| Formula | Case | Method | μ_tot [D] |
|---|---|---|---|
| gaseous SiF3(OAc) | name: (acetato)trifluorosilane | ωB97M-V without VV10//ωB97X-D3(BJ) | 3.16 |